DFT results

1. Hf2BiLiO6 (C2/m), -1.6% (001) biaxial strain: MACE-MPA-0+D3(BJ) (machine-learned potential) cell volume per atom 15.1 A^3/atom
2. Ta3PbC2Ge2 (Cmm2): DFT (r2SCAN) cell volume per atom 19.9 A^3/atom
3. In2Al4As4BiP (P3m1), at 1.5 GPa: SevenNet-l3i5 (machine-learned potential) cell volume per atom 25.9 A^3/atom
4. ZnAgMgSi (F-43m): DFT (PBEsol) cell volume per atom 16.4 A^3/atom
5. SrPbSn2O6 (Amm2), +3% uniaxial strain along [010]: DFT (PBE) cell volume per atom 14.2 A^3/atom
6. GaAlSc3N5 (Imm2), +0.75% (010) biaxial strain: DFT (r2SCAN) cell volume per atom 10.5 A^3/atom
7. W3MoSi8 (C2/m), +1.5% biaxial strain in the (001) plane: MACE-MPA-0 (machine-learned potential) cell volume per atom 13.8 A^3/atom
8. SnPbSe2 (P4/mmm): MACE-MPA-0 (machine-learned potential) cell volume per atom 29.0 A^3/atom